First-principles data

Compound, System, Method, Remark, Average distance from Sb to its bonded neighbors [Å], Shortest Sb bond length [Å], ECN of Sb, Maximum deviation of antimony from its ideal crystallographic position [Å], Average distance from Sc to its bonded neighbors [Å], Shortest Sc bond length [Å]
anatase TiO2 with 4 Sc for Ti and 4 Sb for Ti in 8 formula units, "lowest arrangement found, stress-free, space group I-4m2", r²SCAN+rVV10, not checked against measurements, 1.981, 1.955, 6, 0.00, 2.094, 2.058